Crystal; Symmetry; Theory; Formation energy from the elements [eV/atom]
TiAlGaZnN4; Pc, #7; r²SCAN; -1.1
Ta7Sn3O20; C2/c, #15; r²SCAN; -2.7
AlSc3Te4Se2; I41/amd, #141; r2SCAN+rVV10; -1.3
Ta19C20; I4/m, #87; r²SCAN; -0.6